Simulation summary

Compound, Symmetry, Functional, Elastic shear modulus [GPa], E [GPa]
monoclinic CuGa3V4O16, P2/m, r2SCAN+U, 62, 157
tetragonal Pt2NiAl, P4/mmm, r2SCAN, 107, 279
monoclinic Y2Sc6Hf3S9, Cm, r2SCAN, 55, 138
NaGa(PO4)F, C2/c, r2SCAN, 58, 148
monoclinic Ca5ZnO6, C2/m, r2SCAN, 70, 176
monoclinic Sc2Te3, P2/m, r2SCAN+rVV10, 25, 61
TiFe3Co8Si4, Pm-3m, r2SCAN, 122, 310
monoclinic NaPt8, C2/m, r2SCAN, 70, 191
DyRuSi2, Immm, r2SCAN, 53, 142
hexagonal Sc2Mg2Zr4Nb2Al9, P-6m2, r2SCAN, 82, 195
orthorhombic YPtAlO5, Pbam, r2SCAN, 90, 233
triclinic V6CN, P-1, r2SCAN, 110, 284
tetragonal KIrGe, P4/nmm, r2SCAN, 21, 51
Li3Al2SbTe2Br2, I-4m2, r2SCAN+rVV10, 14, 36
tetragonal IrGe2, I4_1/acd, r2SCAN, 65, 173
trigonal TiVRe10N6, P3m1, r2SCAN, 239, 596
monoclinic CuSi17As3, Pm, r2SCAN, 45, 112
KY2AgTe4, Cmcm, r2SCAN+rVV10, 18, 47
monoclinic CoNi3Pt2, C2/m, r2SCAN, 78, 209
tetragonal Pb8Fe2O11, P4/nnc, r2SCAN, 15, 39
monoclinic Bi2MgTe4, C2/m, r2SCAN+rVV10, 17, 43
orthorhombic Cd9Te7Se2, F222, r2SCAN+rVV10, 14, 37
tetragonal TiNbCuZnGa4, P4/mmm, r2SCAN, 80, 200
orthorhombic Ru3PdAl4, Pmmm, r2SCAN, 118, 298
orthorhombic HfCuSi, Pnma, r2SCAN, 95, 239
trigonal ThTe2, P-3m1, r2SCAN+U+rVV10, 12, 30
triclinic Cd2CoMnSi2O10, P-1, r2SCAN, 70, 182
hexagonal TmV17B36, P6/mmm, PBEsol, 253, 589
cubic Y8Ir24B5, Pm-3m, r2SCAN, 126, 322
hexagonal MgZn2O3, P6_3mc, r2SCAN, 45, 122
monoclinic Li2CoN, P2_1/c, r2SCAN, 37, 93
orthorhombic Ba6Ti4Nb4O19, Amm2, r2SCAN, 78, 196